First-principles data

Q: What does PBEsol give for the iron platinum boride Fe3PtB2 (space group No. 42) (remark: without LO-TO splitting)?
A: The top zone-centre optical mode is 531 cm^-1.

Q: What does PBEsol+DMFT give for the molybdenum vanadium telluride MoVTe4 (space group No. 187) (-4.5% [1-100] uniaxial strain)?
A: The max. long-lived d moment (PM state) is 0.779 Bohr magnetons, the largest instantaneous d-shell magnetic moment is 2.015 Bohr magnetons and the quasiparticle mass enhancement is 1.700.

Q: What does PBEsol give for the lanthanum yttrium selenide La3YSe6 (space group No. 156)?
A: The direction-averaged hole mass m_h (harmonic mean) is 0.341 m_e, the Hill shear modulus is 15.41 GPa, the isotropic Young's modulus in the Voigt–Reuss–Hill (VRH) scheme is 42.20 GPa, the c11 is 83.48 GPa and the c12 is 56.67 GPa.

Task: estimate the HSE03 result for the Ta-Ni-Ga compound TaNiGa (space group No. 189).
Answer: calculated E_gap 0.0 eV

Q: What does r2SCAN+SOC give for the calcium zirconium niobium boride CaZrNb2B8 (space group No. 71)?
A: The DOS near E_F (about ±0.4 eV) is 0.154 states/eV per atom.

Task: estimate the r2SCAN+D3(BJ) result for C2N2 (space group No. 61) (under an applied pressure of 4 GPa).
Answer: cell volume per atom 13 Å³/atom

Task: estimate the HSE06 result for the cesium palladium platinum selenide Cs2Pd2PtSe4 (space group No. 69) (biaxially strained by +0.75% in the (010) plane).
Answer: calculated E_gap 1.8 eV

Task: estimate the r2SCAN result for SnMg2SiP4 (space group No. 82).
Answer: cell volume per atom 23 Å³/atom

Task: estimate the HSE06 result for Cs2Li4BiSb (space group Pmm2).
Answer: formation enthalpy -0.6 eV/atom

Q: What does MACE-MPA-0 (machine-learned potential) give for Ti2HfSiO8 (space group No. 35) (under an applied pressure of 1.5 GPa)?
A: The cell volume per atom is 10 Å³/atom.

Task: estimate the BLYP result for the Y-Ir-Zn compound Y3Ir2Zn (space group No. 123).
Answer: cell volume per atom 22 Å³/atom

Task: estimate the DD-r2SCANH result for the gold sulfide Au2S (space group No. 224) (+1.6% [111] uniaxial strain).
Answer: calculated E_gap 3.2 eV